First-principles data

r2SCAN gives tetragonal Fe5 Se4 (I4/m) a formation energy of -0.27 eV/atom.
r2SCAN gives hexagonal Sn1 Ta2 V3 (P6_3/mmc) a colour CIELAB (L*) of 79, a colour CIELAB (a*) of 2, a colour CIELAB (b*) of 3 and a colour CIELAB (C*) of 3.